Relaxed structures from a DFT study of these cases:
- C on O's site with added H near the interface of amorphous Al2O3 on amorphous InGa3Zn2O8
- C on O's site near the interface of amorphous Al2O3 on amorphous InGa3Zn2O8

They can include metastable forms and reference structures, such as a clean host or a free molecule. Learned potentials proposed many of the starting structures, and made any amorphous part.

A periodic cell (Al52CGa30HIn10O157Zn20, net moment 1 μB), relaxed in r2SCAN:
271
Lattice="11 0 0 0 11 0 0 0 25.3497" pbc="T T T"
Ga 8.38 3.906 0.238
O 7.89 9.378 0.22
O 0.307 9.909 0.29
In 2.528 3.894 0.44
Zn 7.605 0.35 0.714
Zn 3.633 0.648 0.691
O 5.62 7.176 0.711
Ga 9.606 9.086 0.93
Ga 5.547 5.219 0.978
Ga 3.449 7.336 1.02
O 8.962 5.471 1.137
O 5.797 3.183 1.213
O 3.691 5.462 1.154
In 10.996 6.188 1.241
O 1.527 7.723 1.198
O 8.989 2.819 1.616
O 3.009 2.272 1.664
Zn 10.93 2.871 1.708
O 3.309 10.063 1.718
O 0.375 0.99 1.784
Zn 1.452 9.692 1.926
O 6.268 0.345 2.135
O 9.001 10.557 2.121
O 0.806 4.469 2.31
O 9.871 7.786 2.321
Ga 6.005 2.073 2.631
O 5.995 5.479 2.815
Zn 8.308 6.363 2.77
O 3.938 7.79 2.796
O 7.263 7.966 3.083
Ga 10.29 0.371 3.175
Zn 8.685 3.595 3.324
Ga 2.796 1.995 3.445
Ga 5.628 7.257 3.354
In 7.284 9.993 3.408
Ga 3.855 9.827 3.454
O 0.37 9.813 3.61
O 4.617 2.507 3.88
Zn 4.761 4.548 3.936
O 0.958 6.725 3.885
O 7.245 2.397 3.955
Ga 10.698 8.058 3.966
O 2.849 0.319 4.094
Ga 1.265 4.815 4.072
O 9.94 1.844 4.279
O 8.685 5.197 4.315
Zn 2.801 7.142 4.378
O 5.443 9.764 4.363
O 1.726 2.943 4.553
O 3.093 5.208 4.712
O 8.607 10.646 4.916
O 3.017 8.913 5.063
Zn 1.635 10.31 5.133
O 5.191 7.192 5.178
Ga 8.232 1.47 5.253
Ga 5.399 2.391 5.613
O 9.963 7.94 5.627
O 5.83 4.208 5.652
Zn 10.647 2.89 5.816
O 0.466 4.679 5.795
Ga 4.768 8.87 5.987
O 6.599 1.145 6.219
In 7.739 4.961 6.205
Zn 4.727 5.852 6.427
O 8.703 2.837 6.52
In 2.363 3.854 6.553
Zn 10.654 6.261 6.587
In 8.906 9.429 6.63
O 0.511 10.302 6.643
O 3.941 2.413 6.766
O 6.854 9.033 7.047
O 4.53 10.461 7
O 0.839 2.427 7.393
O 1.211 7.046 7.44
O 9.127 5.65 7.539
Ga 6.32 10.77 7.564
Zn 1.48 0.595 7.678
O 6.24 5.927 7.68
Ga 0.768 8.757 7.688
O 3.55 5.103 7.786
O 4.159 8.005 7.782
O 8.455 0.091 8.042
In 7.863 2.228 8.443
Ga 4.323 1.881 8.485
O 10.029 8.924 8.491
Ga 3.794 9.752 8.61
Zn 2.748 6.737 8.702
O 6.011 1.207 8.803
In 6.094 7.76 8.781
O 3.031 0.674 8.886
O 1.973 9.425 8.863
Ga 5.271 4.801 8.965
Ga 0.143 2.618 9.129
O 6.954 3.966 9.26
Zn 8.59 5.114 9.298
O 5.491 9.726 9.511
O 0.054 0.743 9.592
O 9.443 3.089 9.6
Ga 9.459 10.704 9.649
O 4.273 3.266 9.696
O 1.339 3.815 9.817
O 7.827 7.359 9.835
Ga 9.61 7.814 9.921
O 4.805 6.297 10.019
Zn 1.723 10.863 10.282
O 1.813 6.933 10.506
Zn 6.225 0.169 10.629
O 8.149 0.718 10.621
O 9.876 6.119 10.588
Ga 2.806 3.186 10.803
O 9.886 9.363 11.033
In 0.709 5.296 11.248
O 2.93 9.706 11.277
O 2.172 1.544 11.434
H 5.69 3.936 11.378
In 9.091 2.244 11.671
Zn 7.864 6.68 11.69
Ga 2.223 8.138 11.83
Ga 4.819 6.332 11.869
O 5.166 1.069 12.014
O 2.873 4.462 12.086
O 10.555 3.616 12.174
O 6.158 7.562 12.163
C 5.844 4.506 12.301
Zn 3.588 0.092 12.416
O 7.252 4.84 12.364
Ga 1.02 1.355 12.865
O 3.55 7.315 12.9
Ga 9.983 9.084 12.9
O 10.2 0.972 13.028
O 8.618 7.843 13.144
O 0.722 8.289 13.059
Ga 5.87 2.285 13.169
O 7.71 2.518 13.356
O 0.566 5.621 13.359
O 1.956 10.933 13.538
Zn 4.06 4.276 13.557
Ga 6.864 8.461 13.577
O 6.727 10.24 13.714
Al 0.141 4.013 13.851
Al 8.059 4.207 13.856
O 1.285 2.692 14.033
Al 0.739 7.029 14.323
O 9.868 9.918 14.586
O 9.579 3.935 14.681
Al 3.804 7.494 14.704
Ga 9.707 0.758 14.848
O 7.574 5.593 14.859
O 5.567 1.618 14.975
O 4.31 5.724 14.972
O 5.888 7.673 15.057
O 3.495 9.271 15.056
Al 6.525 0.074 15.2
Al 2.137 10.44 15.183
O 2.187 6.812 15.25
O 3.325 3.486 15.451
O 10.449 7.226 15.483
Al 5.941 5.885 15.662
Al 1.599 2.527 15.814
Al 2.591 5.15 15.849
Al 8.828 6.538 15.831
O 8.124 0.529 15.867
O 0.884 4.285 15.876
O 2.439 0.969 16.018
O 10.684 1.869 16.06
Al 4.823 2.792 16.144
O 8.392 8.261 16.148
Al 10.132 8.926 16.097
O 0.848 9.633 16.108
O 5.92 4.179 16.421
O 5.863 9.925 16.395
Al 9.94 3.582 16.464
Al 6.713 8.329 16.717
Al 4.23 9.366 16.687
O 8.223 2.904 17.029
O 9.11 5.192 16.975
O 4.254 7.667 17.055
O 6.835 6.434 17.171
Al 7.426 4.45 17.373
Al 8.095 1.242 17.512
O 4.478 1.999 17.636
O 2.726 5.323 17.595
O 3.089 10.22 17.611
O 1.734 2.596 17.76
Al 1.365 9.632 17.822
Al 2.862 1.055 17.9
O 10.355 9.117 18.108
O 10.499 3.49 18.233
Al 3.057 6.988 18.159
O 6.672 0.631 18.334
O 1.588 7.961 18.261
Al 1.349 4.356 18.363
O 6.977 8.611 18.45
O 9.52 0.8 18.463
Al 0.096 1.802 18.483
O 1.089 0.232 18.565
O 0.27 5.754 18.586
Al 7.389 6.9 18.934
Al 9.604 5.098 18.967
Al 10.922 7.451 18.971
O 7.638 4.827 19.089
O 9.141 6.913 19.078
Al 5.292 1.595 19.207
Al 6.512 10.097 19.428
Al 9.598 10.246 19.35
O 3.569 0.966 19.641
O 4.86 9.377 19.668
O 3.613 6.804 19.799
O 6.114 2.945 20.122
O 2.021 4.267 20.082
O 6.108 6.489 20.092
O 0.622 1.915 20.217
O 8.11 10.104 20.241
Al 1.125 0.178 20.477
Al 6.283 4.739 20.531
O 5.862 0.497 20.626
O 2.244 9.77 20.57
O 9.917 4.737 20.682
O 0.331 7.518 20.69
Al 5.04 7.86 20.665
Al 3.921 10.507 20.677
Al 3.077 5.512 20.846
O 10.592 10.333 20.766
Al 1.427 3.043 21.25
O 4.507 4.612 21.384
Al 6.704 1.853 21.492
Al 0.176 5.848 21.562
Al 1.865 8.178 21.552
O 6.389 8.631 21.609
O 1.933 6.264 21.949
O 3.715 8.229 21.9
Al 7.751 9.602 21.913
O 8.385 2.366 21.97
O 7.315 4.903 22.037
O 2.812 2.466 22.248
Al 9.001 4.239 22.156
O 1.144 0.434 22.266
O 0.523 3.984 22.402
O 4.045 10.955 22.476
Al 10.761 10.203 22.601
Al 4.252 3.415 22.67
O 9.237 9.071 22.723
O 5.746 2.488 22.845
O 9.897 6.049 22.778
O 7.234 0.123 22.862
O 0.956 8.861 23.044
Al 2.612 0.845 23.057
O 5.11 6.4 23.389
Al 8.572 1.393 23.473
Al 6.681 5.773 23.46
Al 4.314 7.914 23.506
Al 5.501 10.812 23.531
Al 9.348 7.487 23.561
O 10.07 0.495 23.873
O 9.348 3.768 23.947
O 7.679 7.124 24.048
Al 0.115 3.967 24.085
O 5.486 9.151 24.152
O 4.124 3.504 24.426
O 2.983 8.014 24.649
O 2.184 0.559 24.704
Al 5.779 2.612 24.777
O 6.708 4.58 24.833
Al 1.161 8.404 24.796
O 5.183 0.884 24.886
O 7.609 1.934 24.868
O 0.993 5.175 24.993
O 10.374 7.717 24.988
O 0.583 2.6 25.1
Al 6.674 8.201 25.086
Al 0.482 0.759 25.259

A periodic cell (Al52CGa30HIn10O157Zn20, charge +3), relaxed in r2SCAN:
271
Lattice="11 0 0 0 11 0 0 0 25.3497" pbc="T T T"
O 7.859 9.361 0.203
O 0.298 9.893 0.329
Ga 8.335 4.036 0.394
In 2.516 3.87 0.535
O 5.533 7.205 0.599
Zn 7.524 0.276 0.658
Zn 3.622 0.605 0.662
Ga 9.581 9.09 0.935
Ga 5.516 5.246 0.978
Ga 3.451 7.356 1.02
O 5.843 3.163 1.215
O 3.672 5.468 1.195
O 8.998 5.548 1.208
O 1.528 7.729 1.201
In 0.032 6.208 1.278
O 3.033 2.209 1.688
Zn 10.904 2.846 1.746
O 8.957 2.852 1.656
O 3.299 10.039 1.725
O 0.367 0.978 1.819
Zn 1.44 9.682 1.947
O 6.235 0.331 2.146
O 8.97 10.556 2.123
O 0.833 4.435 2.304
O 9.879 7.816 2.337
Ga 6.019 2.066 2.636
O 6.002 5.519 2.8
Zn 8.331 6.429 2.822
O 3.953 7.786 2.813
O 7.245 7.994 3.077
Ga 10.26 0.355 3.19
Zn 8.678 3.625 3.369
Ga 5.633 7.278 3.422
In 7.271 10.013 3.429
Ga 2.819 1.97 3.47
Ga 3.864 9.823 3.452
O 0.37 9.823 3.634
O 0.932 6.696 3.841
O 4.633 2.542 3.875
Zn 4.768 4.574 3.91
O 7.241 2.414 3.984
Ga 10.709 8.065 3.976
O 2.887 0.303 4.144
Ga 1.267 4.792 4.071
O 9.96 1.864 4.296
O 8.719 5.233 4.333
Zn 2.772 7.117 4.322
O 5.43 9.719 4.397
O 1.742 2.929 4.572
O 3.099 5.204 4.698
O 8.645 10.669 4.902
O 2.964 8.87 5.065
Zn 1.622 10.307 5.137
O 5.22 7.188 5.245
Ga 8.278 1.497 5.263
Ga 5.479 2.439 5.566
O 5.887 4.259 5.64
O 10.022 7.976 5.652
Zn 10.694 2.899 5.836
O 0.497 4.695 5.811
Ga 4.643 8.833 5.993
O 6.624 1.127 6.152
In 7.792 4.989 6.212
O 8.716 2.883 6.533
In 2.434 3.877 6.521
Zn 4.798 5.821 6.475
Zn 10.69 6.286 6.598
In 9.028 9.524 6.643
O 4.028 2.443 6.739
O 0.535 10.309 6.681
O 4.523 10.421 7.008
O 7.02 9.112 7.197
O 0.942 2.462 7.399
Ga 6.301 10.797 7.441
O 9.122 5.761 7.538
O 1.225 7.05 7.517
Zn 1.546 0.612 7.654
Ga 0.782 8.762 7.749
O 3.596 5.093 7.797
O 6.304 5.924 7.757
O 4.19 8.005 7.826
O 8.716 0.251 7.998
Ga 4.397 1.918 8.449
In 7.987 2.244 8.498
O 10.023 8.932 8.491
O 6.091 1.197 8.728
Zn 2.805 6.712 8.662
Ga 3.821 9.761 8.672
In 6.144 7.8 8.785
O 3.098 0.722 8.859
O 1.99 9.469 8.896
Ga 0.342 2.719 9.149
Ga 5.434 4.811 9.06
Zn 8.761 5.102 9.296
O 7.107 3.979 9.396
O 9.633 3.199 9.54
O 5.475 9.713 9.595
Ga 9.587 10.849 9.62
O 0.188 0.873 9.65
O 4.451 3.272 9.699
O 1.567 3.931 9.811
Ga 9.479 7.93 9.957
O 4.95 6.283 10.11
O 7.702 7.521 10.146
Zn 1.809 0.002 10.28
O 9.998 6.245 10.376
Zn 6.313 0.215 10.525
O 8.24 0.9 10.549
O 2.164 6.844 10.629
Ga 3.002 3.297 10.825
O 9.963 9.507 10.943
In 0.695 5.402 11.134
O 2.966 9.835 11.242
O 2.412 1.674 11.476
H 7.261 4.106 11.462
In 9.247 2.418 11.631
Ga 4.315 6.18 11.83
Ga 2.239 8.294 11.797
Zn 7.461 6.836 11.93
O 10.956 3.567 12.038
O 5.402 0.878 12.125
O 8.019 4.171 12.07
O 3.447 4.513 12.152
Zn 3.666 0.169 12.425
Ga 1.129 1.492 12.824
O 5.943 6.02 12.754
Ga 10.033 9.317 12.785
O 10.334 1.005 12.871
O 3.585 7.565 12.882
O 8.423 8.28 12.889
O 0.708 8.412 12.949
O 0.672 5.737 13.254
O 2.067 0.063 13.561
Ga 6.335 1.139 13.645
O 7.944 2.097 13.718
Zn 4.272 3.918 13.775
Al 0.26 4.112 13.758
Al 7.987 4.066 13.892
O 1.429 2.805 14.007
Al 0.785 7.161 14.241
O 7.959 5.904 14.282
Ga 7.428 8.86 14.291
O 6.777 10.498 14.368
O 9.655 3.958 14.464
O 9.709 10.059 14.456
Al 6.129 6.102 14.587
Ga 9.532 1.003 14.661
Al 3.842 7.629 14.693
C 6.047 3.752 14.787
O 5.835 7.885 14.841
O 4.33 5.785 14.864
O 2.211 6.926 15.211
O 3.527 9.373 15.228
Al 2.235 10.601 15.22
O 5.353 1.197 15.294
O 10.436 7.507 15.312
O 3.233 3.554 15.586
Al 8.897 6.661 15.589
Al 1.52 2.628 15.812
O 0.83 4.407 15.787
Al 2.678 5.265 15.803
O 10.69 1.98 15.912
O 2.639 1.174 16.023
O 5.861 3.59 16.04
O 8.173 8.298 15.976
Al 10.106 9.174 16.006
O 0.82 9.863 16.027
Al 6.579 0.141 16.13
O 8.384 0.445 16.088
Al 4.268 2.258 16.195
Al 10.05 3.794 16.27
O 6.626 6.091 16.446
O 8.315 3.166 16.641
O 9.188 5.415 16.773
Al 6.297 7.867 16.778
Al 4.147 9.39 16.923
O 5.861 9.738 16.919
Al 7.462 4.66 17.075
O 4.299 7.64 17.055
Al 8.333 1.609 17.39
O 2.679 5.373 17.561
O 6.693 1.187 17.729
O 2.97 10.352 17.688
O 1.612 2.656 17.775
Al 1.247 9.713 17.769
O 4.252 2.007 17.942
O 10.279 9.202 17.982
O 10.412 3.603 18.124
Al 2.656 1.128 18.181
Al 3.028 7.003 18.178
O 1.566 8.034 18.18
Al 1.341 4.418 18.368
O 0.883 0.299 18.487
O 6.771 8.029 18.472
O 9.431 1.046 18.584
Al 10.998 1.94 18.553
O 0.283 5.826 18.571
O 7.666 4.904 18.811
Al 9.616 5.143 18.854
Al 10.899 7.523 18.926
Al 5.592 1.61 19.029
O 9.157 6.944 19.156
Al 7.447 6.669 19.317
Al 9.538 10.389 19.254
O 4.509 8.978 19.504
Al 6.258 9.512 19.463
O 3.534 6.575 19.795
O 5.465 0.135 19.928
O 7.958 10.066 19.914
O 2.865 0.905 19.953
O 1.893 4.178 20.11
O 0.409 1.94 20.256
O 6.279 2.755 20.272
O 6.043 6.215 20.303
Al 1.14 0.212 20.43
O 2.092 9.63 20.549
Al 3.767 10.414 20.471
O 9.87 4.8 20.594
Al 4.848 7.605 20.643
O 0.265 7.581 20.656
O 10.486 10.392 20.706
Al 6.094 4.528 20.832
Al 2.936 5.374 20.891
O 6.363 8.627 21.153
Al 1.266 2.975 21.309
O 4.364 4.439 21.442
Al 0.033 5.967 21.441
Al 1.775 8.165 21.567
Al 7.692 9.654 21.67
Al 6.877 1.842 21.761
O 1.768 6.171 21.935
O 3.626 8.074 21.908
O 8.535 2.385 22.109
Al 9.156 4.228 22.147
O 7.362 4.779 22.114
O 1.063 0.415 22.232
O 3.971 10.923 22.326
O 6.897 0.126 22.403
O 2.638 2.501 22.409
O 0.171 3.792 22.429
Al 10.686 10.245 22.539
O 9.107 9.134 22.636
Al 4.14 3.33 22.799
O 9.83 6.048 22.753
O 5.724 2.536 22.898
Al 2.547 0.774 23.001
O 0.843 8.849 23.039
O 5.135 6.332 23.265
Al 5.384 10.767 23.39
Al 6.718 5.743 23.476
Al 9.322 7.544 23.521
Al 4.275 7.81 23.5
Al 8.96 1.873 23.764
O 5.506 9.087 23.947
O 10.126 0.56 23.972
O 7.658 7.148 23.989
O 9.354 3.676 24.143
Al 0.149 3.949 24.159
O 4.125 3.461 24.538
O 2.953 7.997 24.632
O 2.185 0.478 24.671
O 5.158 0.79 24.815
O 7.568 1.837 24.84
Al 5.772 2.521 24.816
Al 1.122 8.414 24.792
O 6.738 4.655 24.91
O 1.011 5.185 25.004
O 10.329 7.733 24.972
Al 6.646 8.216 25.017
O 0.643 2.588 25.162
Al 0.518 0.726 25.297

A periodic cell (Al52CGa30HIn10O157Zn20, charge +1), relaxed in r2SCAN:
271
Lattice="11 0 0 0 11 0 0 0 25.3497" pbc="T T T"
O 7.844 9.355 0.194
O 0.284 9.888 0.319
Ga 8.321 4.043 0.419
Zn 3.594 0.581 0.65
In 2.496 3.872 0.555
O 5.523 7.247 0.619
Zn 7.525 0.265 0.65
Ga 9.571 9.076 0.921
Ga 5.499 5.276 0.981
Ga 3.455 7.393 1.001
O 5.837 3.135 1.22
O 3.659 5.494 1.153
O 9.011 5.543 1.22
O 1.525 7.733 1.161
In 0.039 6.207 1.257
O 3.026 2.19 1.681
O 8.94 2.837 1.661
O 3.304 9.996 1.702
O 0.347 0.962 1.822
Zn 10.888 2.83 1.752
Zn 1.434 9.683 1.937
O 6.236 0.306 2.133
O 8.974 10.541 2.113
O 0.844 4.421 2.276
O 9.89 7.807 2.319
Ga 6.027 2.038 2.641
O 5.99 5.516 2.797
Zn 8.344 6.399 2.85
O 3.951 7.772 2.821
O 7.264 7.967 3.098
Ga 10.253 0.329 3.216
Zn 8.69 3.553 3.41
Ga 5.636 7.276 3.442
Ga 3.868 9.776 3.445
In 7.285 9.996 3.422
Ga 2.839 1.954 3.469
O 0.39 9.808 3.632
O 0.976 6.694 3.798
O 4.65 2.513 3.885
Zn 4.807 4.547 3.944
O 7.248 2.343 4.001
Ga 1.287 4.783 4.048
Ga 10.736 8.044 3.955
O 2.896 0.272 4.103
O 9.955 1.855 4.31
O 8.705 5.181 4.338
Zn 2.804 7.104 4.382
O 5.449 9.681 4.372
O 1.75 2.916 4.548
O 3.111 5.182 4.662
O 8.689 10.633 4.878
O 3.014 8.864 5.091
Zn 1.663 10.292 5.151
Ga 8.281 1.442 5.316
O 5.221 7.164 5.262
Ga 5.508 2.385 5.587
O 5.916 4.22 5.646
O 10.002 7.909 5.599
O 0.494 4.697 5.769
Zn 10.689 2.905 5.859
Ga 4.724 8.847 6.029
O 6.634 1.058 6.176
In 7.812 4.952 6.243
In 2.441 3.871 6.505
Zn 4.821 5.796 6.511
O 8.726 2.841 6.567
Zn 10.728 6.282 6.626
In 9.002 9.432 6.614
O 4.046 2.443 6.735
O 0.564 10.286 6.668
O 4.581 10.438 7.028
O 6.983 9.043 7.138
O 0.974 2.486 7.38
O 9.16 5.718 7.544
O 1.285 7.055 7.496
Ga 6.366 10.767 7.587
Zn 1.52 0.602 7.699
O 3.547 5.112 7.753
O 6.327 5.884 7.777
Ga 0.825 8.76 7.764
O 4.235 8.029 7.864
O 8.645 0.157 7.968
O 10.034 8.841 8.404
Ga 4.423 1.947 8.455
In 8.045 2.23 8.581
Zn 2.856 6.717 8.703
Ga 3.858 9.797 8.691
O 6.125 1.271 8.767
In 6.175 7.786 8.812
O 3.134 0.737 8.857
O 2.023 9.477 8.917
Ga 0.394 2.724 9.152
Ga 5.529 4.82 9.156
Zn 8.863 5.071 9.337
O 0.261 0.823 9.463
O 9.696 3.181 9.537
O 7.182 4.002 9.481
O 5.607 9.814 9.526
Ga 9.636 10.807 9.562
O 4.477 3.315 9.695
O 1.621 3.91 9.849
Ga 9.516 7.892 9.939
O 4.91 6.318 10.071
O 7.742 7.46 10.15
Zn 1.873 0.05 10.324
O 10.125 6.231 10.308
O 8.323 0.894 10.473
Zn 6.371 0.314 10.641
O 2.259 6.866 10.718
O 9.992 9.46 10.83
Ga 3.062 3.298 10.88
In 0.761 5.384 11.184
O 3.077 9.867 11.237
H 7.419 4.014 11.292
O 2.546 1.653 11.511
In 9.374 2.214 11.759
Ga 4.229 6.284 11.812
Ga 2.244 8.387 11.872
O 8.037 3.921 12.044
Zn 7.445 7.099 12.047
O 10.961 3.541 12.052
O 3.452 4.558 12.173
O 5.563 1.004 12.254
O 10.696 0.541 12.377
Zn 3.906 0.128 12.495
O 5.891 6.186 12.674
Ga 10.116 9.663 12.718
O 8.385 8.626 12.846
Ga 1.302 1.284 12.864
O 0.67 8.471 12.941
O 3.554 7.646 12.964
O 0.673 5.714 13.273
O 8.364 1.718 13.619
O 2.324 10.96 13.633
Zn 4.409 4.033 13.774
Al 0.249 4.062 13.773
Al 8.017 4.208 13.792
Ga 6.389 1.598 13.86
O 1.283 2.63 14.034
O 7.992 6.029 14.088
Al 0.722 7.185 14.227
Ga 7.374 9.047 14.297
C 6.226 3.71 14.543
O 9.625 3.962 14.461
Al 6.082 6.026 14.508
O 9.775 10.17 14.525
O 6.653 10.65 14.469
Al 3.823 7.654 14.798
O 5.841 7.908 14.848
Ga 9.425 0.966 14.939
O 4.274 5.852 14.906
O 2.133 6.944 15.233
O 10.353 7.487 15.289
Al 2.303 10.552 15.324
O 3.578 9.343 15.446
O 5.225 1.253 15.457
O 3.231 3.529 15.531
Al 8.761 6.671 15.585
O 0.823 4.357 15.717
Al 2.634 5.255 15.745
Al 1.529 2.584 15.825
O 10.644 1.962 16.03
O 8.16 8.385 15.962
Al 10.093 9.142 15.988
O 0.837 9.773 16.04
O 5.953 3.709 16.084
Al 6.44 0.175 16.201
O 2.45 1.1 16.157
O 8.283 0.356 16.297
Al 4.544 2.611 16.309
Al 10.021 3.782 16.259
O 6.807 6.15 16.308
O 8.351 3.107 16.679
O 9.184 5.391 16.732
Al 6.334 7.878 16.702
Al 7.369 4.566 16.967
O 4.3 7.551 17.083
O 5.849 9.767 17.126
Al 4.137 9.311 17.201
Al 8.233 1.612 17.506
O 2.607 5.319 17.522
O 6.587 1.273 17.816
O 1.57 2.679 17.795
Al 1.222 9.705 17.781
O 2.929 10.358 17.795
O 4.191 2.179 17.996
O 10.255 9.181 17.992
Al 2.629 1.17 18.083
O 10.418 3.639 18.125
Al 2.97 6.93 18.128
O 1.552 8.02 18.194
Al 1.282 4.403 18.38
O 6.722 7.957 18.432
O 0.783 0.278 18.492
Al 10.959 1.947 18.508
O 0.261 5.841 18.625
O 9.374 1.101 18.672
O 7.6 4.876 18.722
Al 9.562 5.142 18.781
Al 10.845 7.541 18.894
Al 5.476 1.665 19.087
O 9.106 6.923 19.122
Al 9.527 10.41 19.223
Al 7.399 6.606 19.252
Al 6.228 9.537 19.291
O 4.45 8.978 19.362
O 3.52 6.543 19.748
O 7.92 10.057 19.828
O 5.386 0.128 19.894
O 2.81 0.945 19.91
O 1.863 4.183 20.125
O 0.365 1.96 20.232
O 6.212 2.775 20.33
O 6.026 6.209 20.314
Al 1.091 0.245 20.393
Al 3.711 10.444 20.392
Al 4.822 7.623 20.537
O 2.057 9.653 20.537
O 9.801 4.806 20.561
O 0.181 7.65 20.633
O 10.433 10.413 20.705
Al 6.039 4.541 20.874
Al 2.894 5.393 20.883
O 6.275 8.673 21.061
Al 1.228 2.971 21.296
Al 10.954 6.015 21.348
O 4.313 4.469 21.487
Al 1.724 8.181 21.527
Al 7.63 9.66 21.578
Al 6.85 1.865 21.784
O 3.606 8.047 21.84
O 1.692 6.212 21.874
O 8.509 2.395 22.121
Al 9.139 4.234 22.127
O 7.327 4.773 22.139
O 1.02 0.435 22.212
O 3.927 10.925 22.296
O 6.856 0.134 22.356
O 2.6 2.508 22.418
O 0.11 3.756 22.424
Al 10.64 10.258 22.51
O 9.04 9.143 22.592
O 9.798 6.063 22.713
Al 4.099 3.333 22.822
O 5.691 2.545 22.925
Al 2.507 0.77 22.979
O 0.806 8.867 23.016
O 5.109 6.326 23.325
Al 5.348 10.764 23.345
Al 4.25 7.815 23.442
Al 6.697 5.743 23.496
Al 9.292 7.56 23.483
Al 8.941 1.885 23.771
O 5.489 9.084 23.899
O 10.095 0.56 23.975
O 7.639 7.153 23.982
O 9.329 3.681 24.168
Al 0.126 3.934 24.151
O 4.094 3.44 24.561
O 2.94 8.021 24.59
O 2.156 0.469 24.654
O 5.127 0.761 24.795
O 7.539 1.82 24.831
Al 5.736 2.489 24.831
Al 1.107 8.425 24.762
O 6.73 4.684 24.949
O 10.307 7.739 24.939
O 0.999 5.173 24.981
Al 6.62 8.229 24.992
O 0.619 2.579 25.166
Al 0.493 0.719 25.293
